According to r2SCAN+rVV10, orthorhombic Ti6ZnN4 in Cmcm has a net magnetic moment μ of 0.0 μB/atom.
According to GGA-PBEsol, cubic GaSc16Ge7Se32 in P-43m has an atomic volume of 25 Å³/atom.